DFT results

compound; space group; case; method; remark; result
SiC; P6₃mc; Si PKA, 4H polytype, on one of the polytype's inequivalent sites, bonded to 4 C, 192-atom cell at 0 K, kicked about 3° off [0001], 3° from pointing at a bonded neighbour, on a line that passes 0.1 Å from the C atom 1.9 Å ahead, one trajectory after a recoil of 61.6 eV; r2SCAN molecular dynamics; -; "time at which the potential energy reaches its maximum 63.6 fs; displacement of the primary knock-on atom from its lattice site at maximum potential energy 2.28 Å; C–C distance of closest approach in the simulation cell 1.20 Å; minimum C–Si pair separation r_min attained in the simulation box 1.06 Å; Si–Si distance of closest approach in the simulation cell 1.83 Å"
WSe2; -; recoiling Se atom, 2H polytype, bonded to 3 W, 150-atom cell at 0 K, at r2SCAN+rVV10's lattice, kicked along [-0.11 -0.89 1 -0.55], 104° from pointing at a bonded neighbour, on a line that passes 1.2 Å from the Se atom 4.9 Å ahead, one trajectory after a recoil of 11.9 eV; r2SCAN molecular dynamics; may be off, as a trajectory didn't conserve energy well; "time at which the potential energy reaches its maximum 162.0 fs; displacement of the primary knock-on atom from its lattice site at maximum potential energy 2.93 Å; Se–Se distance of closest approach in the simulation cell 2.05 Å; minimum Se–W pair separation r_min attained in the simulation box 2.29 Å; W–W distance of closest approach in the simulation cell 2.90 Å"